DFT results

monoclinic HfO2 in P21/c, vacancy of O, charge -2, spin 1, on the O site with 4 Hf at a mean 2.20 Å, about C1 symmetry, nucleus: Hf with 6 O at 2.09 to 2.25 Å, 3.25 Å from the atom with the most spin by HSE06 (remark: hardly checked against measurements for such a metal; the ground state is unsure; the orbital term is left out, and may be large; the isotropic part lacks core polarization) → principal ¹⁷⁷Hf hyperfine value (smallest in size) 0.68 MHz, principal ¹⁷⁷Hf hyperfine value (middle in size) -6.45 MHz, principal ¹⁷⁷Hf hyperfine value (largest in size) -11.8 MHz
ordered Hf0.5Zr0.5O2 in Pc, monoclinic, gallium atom occupying a hafnium lattice site, polar orthorhombic phase, Hf and Zr in alternate (001) planes, charge 0, spin 1/2, about C1 symmetry, nucleus: Hf with 7 O at 2.03 to 2.28 Å, 3.77 Å from the atom with the most spin by HSE06 (remark: a lower, rearranged state exists; the isotropic part lacks core polarization) → principal ¹⁷⁷Hf hyperfine value (smallest in size) -2.68 MHz, principal ¹⁷⁷Hf hyperfine value (middle in size) -2.88 MHz, principal ¹⁷⁷Hf hyperfine value (largest in size) -2.94 MHz